First-principles data

Ta2AsP [Imm2], (010) surface, 8.5 Å film | PBEsol | work function 4.77 eV
Ru₂Al₃ [#139], Ga-on-Al substitution (next to 9 Al and 5 Ru), on 1 of 27 sublattice sites | r2SCAN | near-Fermi-level density of states (DOS, window half-width ≈ 0.4 eV) 0.284 states/eV per atom
SnSi₅ [#6] | optB88-vdW (remark: doubtful: the gap is so narrow that the bands may be inverted) | CBM effective mass 0.29 m0
IrWO₅ [#38] | revPBE | near-Fermi-level density of states (DOS, window half-width ≈ 0.4 eV) 0.293 states/eV per atom
Cd₃HgZnTe₅ [#160], (112̄0)-oriented surface, d_slab = 9.2 Å | Stillinger-Weber (force field) | surface energy 0.57 J m-2
ordered AlSb₀.₂₅As₀.₇₅ [#215] | r2SCAN | ΔH_f -0.51 eV per atom
ordered BaGe₀.₅Si₀.₅ [#38], neutral vacancy on the Ba sublattice (next to 8 Ba, 4 Ge and 3 Si), 28-atom supercell, referenced to the pure elements | PET-MAD-S 1.6 (machine-learned potential) | E_form 2.14 eV
zircon-type BNbO₄, (110)-oriented surface, d_slab = 8.9 Å | PBE | theoretical energy band gap 2.66 eV
ordered PbSe₀.₅Te₀.₅ [#1], neutral Pb antisite on the Se site (site 2 of 3), simulation box of 24 atoms | r2SCAN (remark: doubtful: the moment doesn't fit the electron count, so bands are partly filled on this k-mesh) | total spin moment per cell 1.477 μB | maximum local spin moment 0.263 μB
BaSr₂Ti₃O₉ [#164], Sb-on-Ti substitution (site 1 of 2), on 1 of 9 sublattice sites | PBE (remark: doubtful: the moment doesn't fit the electron count, so bands are partly filled on this k-mesh) | total spin moment per cell 0.778 μB | maximum local spin moment 0.085 μB
SnGe₂Si₃N₈ [#5] | HSEsol | theoretical maximum bandgap in the neighbourhood of the Fermi energy 3.801 eV | theoretical HOMO-LUMO energy gap ΔE_HL 3.801 eV
ordered MoS₀.₅Se₁.₅ [#156], neutral S antisite on the Se site (site 1 of 3), 24-atom supercell, referenced to the pure elements | PET-OMat-S (machine-learned potential) (remark: doubtful: it includes the strain energy of another functional's geometry) | E_form -0.39 eV